DFT results

Task: estimate the r²SCAN+rVV10 result for the B adatom defect in free-standing monolayer h-BN (remark: not checked against measurements).
Answer: binding energy of the free neutral atom to the sheet (positive if bound) 0.67 eV

Q: What does r2SCAN meta-GGA give for the relaxed (2 3 1) fault (1/2[1 $\bar{1}$ 1] APB → R ≈ [0.35 -0.38 0.46]) in the CsCl-type phase of NiAl (remark: not checked against measurements; it slid to another displacement vector as it relaxed)?
A: The antiphase boundary energy is 0.783 J/m².

Q: What does ωB97M-V//ωB97X-D3(BJ) give for the gas-phase ion-pair formation e⁻ + Sb(SiMe3)2 → Sb(SiMe3)⁻ + SiMe3⁺ + e⁻ (remark: not checked against measurements)?
A: The thermochemical threshold energy at 0 K is 7.14 eV.

Task: estimate the harmonic transition-state theory on rev-vdW-DF2 result for *N$_2$H$_4$ + *F → *NH$_2$NH + *HF on Rh(111) (remark: this method missed its lab check on barriers; a lower minimum than the products' lies just after the saddle).
Answer: log10 of the backward rate constant in s⁻¹ (300 °C, per site at unit coverages) 9.5

Task: estimate the rev-vdW-DF2 result for the band of the symmetric Si-H stretch of SiH3 bonded to Ge (one mode per cell) at the reacting site after the step Si2H6(g) → SiH3* + SiH3* (at the two atoms of one dimer (bare Si and bare Ge)) on (001) face of silicon (2×1 structure, rest of the surface covered with H) (computational cell 2.4 nm² in area) (remark: the product may have lower forms).
Answer: mean length of the stretching bonds 1.496 Å

Task: estimate the ωB97M-V//ωB97X-D3(BJ) result for the gas-phase dissociation SiMe2(OtBu)⁺ → SiMe2⁺ + OtBu (remark: not checked against measurements).
Answer: dissociation energy at 0 K 5.81 eV

Q: What does ωB97M-V//ωB97X-D3(BJ) give for dissociative electron capture by gaseous CBr$_2$I to give CBr$_2$ + I⁻ (remark: not checked against measurements)?
A: The thermochemical threshold energy at 0 K is -1.28 eV.

Q: What does ωB97M-V//ωB97X-D3(BJ) give for the gas-phase dissociative electron attachment e⁻ + nBuOH → CH3CH2CH2CH2O + H⁻ (parent molecule: 1-butanol) (remark: not checked against measurements)?
A: The thermochemical threshold energy at 0 K is 3.56 eV.